{"compound": "(11-20) ScKO2 surface", "space_group": "P63/mmc", "system": "4.8 Å thick film", "method": "DFT-HSE06", "E_vac − E_CBM [eV]": 1.0}
{"compound": "Na2CdSnS4", "space_group": "I-4", "system": "(100) surface, 12.9 Å film", "method": "sX-LDA", "E_vac − E_CBM [eV]": 4.1}
{"compound": "WSTe", "space_group": "Pm", "system": "2D sheet, thickness of 2 layers", "method": "DFT-r2SCAN", "E_vac − E_CBM [eV]": 3.8}
{"compound": "(001) AuCsSe3 surface", "space_group": "C2/c", "system": "14.1 Å thick film", "method": "TASK", "E_vac − E_CBM [eV]": 2.8}
{"compound": "Li2HfCl6 (lithium hafnium chloride)", "system": "Se substituting for Cl in a sheet, 1 out of 24", "method": "DFT-HSE06", "E_vac − E_CBM [eV]": 5.7}
{"compound": "(100) Zn2MgS3 surface", "space_group": "Cmc21", "system": "5.8 Å thick film", "method": "DFT-HSE06", "E_vac − E_CBM [eV]": 3.0}
{"compound": "AmCl3", "space_group": "P63/m", "system": "(10-10) surface, 12.7 Å film", "method": "DFT-r2SCAN", "E_vac − E_CBM [eV]": 6.4}
{"compound": "LaPbO2Cl", "space_group": "P21/m", "system": "(001) surface, 15.8 Å film", "method": "DFT-HSE06", "E_vac − E_CBM [eV]": 1.7}